First-principles data

compound & space group & case & theory & remark & m$_{e}$* [m₀] \\
\hline
ScO2 & C2/m & - & HSE12 & - & 1.45 \\
InGaAlN3 & I4mm & - & r²SCAN & - & 0.50 \\
Li2SnGeS4 & Cm & -1.5% biaxial strain in the (100) plane & DFT-LDA & - & 0.44 \\
CsK2I3 & P-3m1 & - & TASK & doubtful & 0.62 \\
MgAu2SiS2Se2 & C2 & - & GGA-PBEsol & - & 0.48 \\
monoclinic Ag$_{2}$HfSe$_{3}$ & C2/m & at a pressure of 1 GPa & GGA-PBEsol & doubtful & 1.95 \\
orthorhombic Al$_{4}$B$_{3}$P$_{7}$ & Imm2 & - & GGA-PBEsol & - & 0.36 \\
rhombohedral CSe$_{2}$ (carbon diselenide) & R-3c & - & TASK & - & 2.03 \\
rhombohedral BaGa$_{2}$In$_{2}$O$_{7}$ & R32 & - & vdW-DF-cx & - & 0.44 \\
rhombohedral F$_{6}$FeNa & R-3 & - & vdW-DF-cx & doubtful & 5.55 \\
InCuTiCl6 & P312 & - & r²SCAN & doubtful & 1.93 \\
triclinic AsP$_{2}$Sr & P-1 & - & TASK & - & 0.40 \\
orthorhombic ordered Cd$_{0.2}$Zn$_{0.8}$S$_{0.4}$Se$_{0.6}$ & Imm2 & - & r²SCAN+rVV10 & - & 0.14 \\
Mg4Sn3GeAs8 & P1 & +2% uniaxial strain along [001] & r²SCAN & - & 0.10 \\
rhombohedral ordered Cd$_{0.6}$Zn$_{0.4}$Se$_{0.4}$Te$_{0.6}$ & R3m & strained +4.5% in shear between [1-100] and [0001] & r²SCAN & - & 0.10 \\
scheelite-type yttrium orthovanadate & - & - & TM & doubtful & 3.06 \\
rhombohedral BiCsInK & R3m & - & r²SCAN & - & 0.45 \\
2H-CuAlO2 & P63/mmc & +1.6% uniaxial strain along [11-20] & mTASK & - & 0.72 \\
triclinic C$_{10}$H$_{14}$MgN$_{4}$O$_{8}$ & P-1 & at a pressure of 1 GPa & rVV10 & doubtful & 2.70 \\
monoclinic Br$_{7}$GaSe & Pc & - & rev-vdW-DF2 & - & 1.59 \\
triclinic C$_{4}$H$_{10}$Br$_{2}$CuN$_{10}$ & P-1 & at a pressure of 2 GPa & HSE06+D3(BJ) & doubtful & 6.12 \\
rhombohedral C$_{5}$N$_{4}$ & R3c & strained +4.5% in shear between [1-100] and [11-20] & mBJ & doubtful & 4.26 \\
cubic ordered SrZr$_{0.5}$Hf$_{0.5}$O$_{3}$ & Fm-3m & - & r²SCAN & - & 0.51 \\
monoclinic Au$_{3}$CuO$_{8}$Rb$_{4}$ & Cm & at a pressure of 0.5 GPa & r²SCAN & - & 2.54 \\
SrZrTi2O7 & C2 & - & HSE & - & 1.74 \\
rhombohedral LiO$_{6}$Ti$_{2}$Y & R3 & - & HSE & - & 2.69 \\
CsBrF2 & R-3m & - & GGA-PBEsol & - & 1.17 \\
trigonal ordered Ga$_{0.625}$Al$_{0.375}$Te$_{0.375}$Se$_{0.625}$ & P3m1 & - & GLLB-SC & - & 0.22 \\
monoclinic ordered GaTa$_{0.25}$Nb$_{0.75}$O$_{4}$ & C2 & -1.2% uniaxial strain parallel to [001] & GGA-PBEsol & - & 1.05 \\
C16H10ZnN4O2 & P-1 & +1.2% uniaxial strain along [100] & GAM & doubtful & 5.33 \\
C12H10P2Te2 & P1 & at 2 GPa & r²SCAN+D3(BJ) & - & 2.05 \\
orthorhombic Al$_{2}$O$_{8}$PTa & Cmmm & at a pressure of 6 GPa & r²SCAN & doubtful & 0.98 \\